r2SCAN predicts that Pb5GeSe6 [C2/m] has a mean bond length between the Ge site and its 6 nearest neighbours of 2.911 Å. PBEsol gives MgGe2HgTe4 [P2/m] a mean bond length between the Ge site and its 6 nearest neighbours of 2.944 Å. r2SCAN gives Ge3SSe2 [No. 12] a mean bond length between the Ge site and its 6 nearest neighbours of 2.774 Å. r2SCAN+rVV10 predicts that Ge2S3 [No. 12] has a mean bond length between the Ge site and its 6 nearest neighbours of 2.512 Å. r2SCAN predicts that Ge6S5Se [C2/m] has a mean bond length between the Ge site and its 6 nearest neighbours of 2.726 Å. r2SCAN predicts that Pb5GeTe6 [No. 12] has a mean bond length between the Ge site and its 6 nearest neighbours of 3.081 Å. r2SCAN gives GeSnSTe [No. 12] a mean bond length between the Ge site and its 6 nearest neighbours of 2.874 Å. r2SCAN+rVV10 predicts that GeSn2Se6 [C2/m] has a mean bond length between the Ge site and its 6 nearest neighbours of 2.595 Å. r2SCAN gives Ge2O3 [No. 14] a mean bond length between the Ge site and its 6 nearest neighbours of 2.176 Å. r2SCAN gives Rb2Li2GeO4 [No. 12] a mean bond length between the Ge site and its 6 nearest neighbours of 2.003 Å. r2SCAN gives Ba2CaGeTe4 [No. 10] a mean bond length between the Ge site and its 6 nearest neighbours of 3.148 Å.